Computed values

α-quartz SiO₂, phosphorus–boron defect pair (P(Si)–B(Si)), spin-polarized, total moment 1 μB at charge state -1 and 0 μB at charge state -2, not the lowest-energy structure but a metastable one at charge state -1
functional: DD-r²SCAN
remark: one charge is never the lowest (negative U); the pair isn't bound at some charges; one vibration describes it poorly; such values missed their lab check
Huang Rhys factor (charge -1, from the geometry of charge -2): 68
effective phonon energy (charge -1, along the -1/-2 configuration coordinate): 46 meV
Huang Rhys factor (charge -2, from the geometry of charge -1): 53
effective phonon energy (charge -2, along the -1/-2 configuration coordinate): 54 meV
emission width at 0 K (hole capture at charge -2): 0.50 eV

monoclinic HfO2 in P21/c, Ti on Hf's site next to interstitial H, net spin 1 μB at charge 0 and 0 μB at charge -1, in a metastable form at charge 0
functional: DD-r²SCAN
remark: one charge is never the lowest (negative U); a lower electronic state was found; one vibration describes it poorly; such values missed their lab check
Huang Rhys factor (charge 0, from the geometry of charge -1): 35
effective phonon energy (charge 0, along the 0/-1 configuration coordinate): 100 meV
Huang Rhys factor (charge -1, from the geometry of charge 0): 32
effective phonon energy (charge -1, along the 0/-1 configuration coordinate): 79 meV

zinc-blende GaAs in F4̄3m, arsenic-site oxygen, overall spin moment 1 μB when the defect charge is 0, 0 μB when it is -1
functional: r2SCAN
remark: one charge is never the lowest (negative U); one vibration describes it poorly; from an extrapolated curve; such values missed their lab check
Huang Rhys factor (charge 0, from the geometry of charge -1): 59

beta-Si₃N₄, hydrogen–aluminum defect pair (Hᵢ–Al(Si)), overall spin moment 1 μB when the defect charge is -1, 0 μB when it is -2
functional: HSE06
remark: one charge is never the lowest (negative U); it has rearranged away from the named sites; the pair isn't bound at some charges; one vibration describes it poorly; such values missed their lab check
Huang Rhys factor (charge -1, from the geometry of charge -2): 37
effective phonon energy (charge -1, along the -1/-2 configuration coordinate): 52 meV
Huang Rhys factor (charge -2, from the geometry of charge -1): 17
effective phonon energy (charge -2, along the -1/-2 configuration coordinate): 102 meV
emission width at 0 K (electron capture at charge -1): 0.46 eV
emission width at 0 K (hole capture at charge -2): 0.61 eV

diamond cubic Si, silicon–gold defect pair (Siᵢ–Au(Si)), spin-polarized, total moment 1 μB at charge state 0 and 0 μB at charge state -1, not the lowest-energy structure but a metastable one at charge state 0
functional: r2SCAN
remark: it has rearranged away from the named sites; one charge is never the lowest (negative U); one vibration describes it poorly; from an extrapolated curve; such values missed their lab check
Huang Rhys factor (charge 0, from the geometry of charge -1): 38

wurtzite AlN, hydrogen–calcium defect pair (Hᵢ–Ca(Al)), spin-polarized, total moment 0 μB at charge state 0 and 1 μB at charge state -1, not the lowest-energy structure but a metastable one at charge state -1
functional: r2SCAN
remark: one charge is never the lowest (negative U); one vibration describes it poorly; such values missed their lab check
Huang Rhys factor (charge 0, from the geometry of charge -1): 23
effective phonon energy (charge 0, along the 0/-1 configuration coordinate): 157 meV
effective phonon energy (charge -1, along the 0/-1 configuration coordinate): 70 meV
emission width at 0 K (hole capture at charge -1): 0.92 eV

cubic Y₂O₃, yttrium-site zinc, Y site, CN = 6 (O), d_avg = 2.28 Å, M = 0 μB (q = -1), 1 μB (q = -2)
functional: r2SCAN
remark: it has rearranged away from the named sites; one charge is never the lowest (negative U); one vibration describes it poorly; one charge would lose its carrier to a band; from an extrapolated curve; such values missed their lab check
Huang Rhys factor (charge -2, from the geometry of charge -1): 85

2H-MoS2 in P63/mmc, interstitial H, net spin 0 μB at charge +1 and 1 μB at charge 0
functional: HISS
remark: one vibration describes it poorly; such values missed their lab check
Huang Rhys factor (charge +1, from the geometry of charge 0): 12
effective phonon energy (charge +1, along the +1/0 configuration coordinate): 65 meV
Huang Rhys factor (charge 0, from the geometry of charge +1): 3.8
effective phonon energy (charge 0, along the +1/0 configuration coordinate): 59 meV

B4 ZnO, hydrogen–tin defect pair (Hᵢ–Sn(Zn)), spin-polarized, total moment 0 μB at charge state +3 and 1 μB at charge state +2, not the lowest-energy structure but a metastable one at charge state +3
functional: HSE06
remark: one charge is never the lowest (negative U); the pair isn't bound at some charges; one vibration describes it poorly; such values missed their lab check
Huang Rhys factor (charge +3, from the geometry of charge +2): 41
effective phonon energy (charge +3, along the +3/+2 configuration coordinate): 48 meV
effective phonon energy (charge +2, along the +3/+2 configuration coordinate): 42 meV

alpha-Al2O3 in R-3c, C on Al's site next to a vacancy of O, net spin 1 μB at charge +2 and 0 μB at charge +1
functional: DD-r²SCAN
remark: one charge is never the lowest (negative U); a lower electronic state was found; one vibration describes it poorly; such values missed their lab check
Huang Rhys factor (charge +2, from the geometry of charge +1): 25
effective phonon energy (charge +2, along the +2/+1 configuration coordinate): 106 meV
Huang Rhys factor (charge +1, from the geometry of charge +2): 57
effective phonon energy (charge +1, along the +2/+1 configuration coordinate): 59 meV
emission width at 0 K (electron capture at charge +2): 0.59 eV
emission width at 0 K (hole capture at charge +1): 0.67 eV

HfSiO₄ in I4₁/amd, oxygen-site nitrogen, overall spin moment 1 μB when the defect charge is +4, 2 μB when it is +3
functional: DD-r²SCAN
remark: it has rearranged away from the named sites; the same atoms are lower as another defect; one charge is never the lowest (negative U); the spin is unsure; one vibration describes it poorly; from an extrapolated curve; such values missed their lab check
Huang Rhys factor (charge +4, from the geometry of charge +3): 68

HfZrO4 in Pc, W on Hf's site next to interstitial H, net spin 2 μB at charge +1 and 1 μB at charge 0, in a metastable form at charge +1
functional: HISS
remark: a lower electronic state was found; one vibration describes it poorly; such values missed their lab check
Huang Rhys factor (charge +1, from the geometry of charge 0): 42
effective phonon energy (charge +1, along the +1/0 configuration coordinate): 87 meV
Huang Rhys factor (charge 0, from the geometry of charge +1): 23
effective phonon energy (charge 0, along the +1/0 configuration coordinate): 95 meV

CaF₂ in Fm3̄m, calcium monovacancy, overall spin moment 0 μB when the defect charge is 0, 1 μB when it is -1
functional: HSE06
remark: a lower electronic state was found; one vibration describes it poorly; such values missed their lab check
Huang Rhys factor (charge 0, from the geometry of charge -1): 83
effective phonon energy (charge 0, along the 0/-1 configuration coordinate): 30 meV
Huang Rhys factor (charge -1, from the geometry of charge 0): 140
effective phonon energy (charge -1, along the 0/-1 configuration coordinate): 37 meV

alpha-GaN, interstitial tantalum atom, spin-polarized, total moment 1 μB at charge state +2 and 0 μB at charge state +1, not the lowest-energy structure but a metastable one at charge state +1
functional: r2SCAN
remark: the same atoms are lower as another defect; one charge would lose its carrier to a band; one vibration describes it poorly; from an extrapolated curve; such values missed their lab check
Huang Rhys factor (charge +1, from the geometry of charge +2): 29

A-La₂O₃, lanthanum-site chromium, overall spin moment 5 μB when the defect charge is -2, 4 μB when it is -3
functional: r2SCAN
remark: one charge is never the lowest (negative U); the spin is unsure; it has rearranged away from the named sites; one vibration describes it poorly; such values missed their lab check
Huang Rhys factor (charge -2, from the geometry of charge -3): 47
effective phonon energy (charge -2, along the -2/-3 configuration coordinate): 15 meV
effective phonon energy (charge -3, along the -2/-3 configuration coordinate): 15 meV

4H-SiC in P6₃mc, hydrogen–oxygen defect pair (Hᵢ–O(C)), at the k site of the C sublattice, magnetization 1 μB (charge state 0) and 0 μB (charge state -1), metastable geometry in charge state 0
functional: r2SCAN
remark: one vibration describes it poorly; one charge would lose its carrier to a band; from an extrapolated curve; such values missed their lab check
Huang Rhys factor (charge -1, from the geometry of charge 0): 20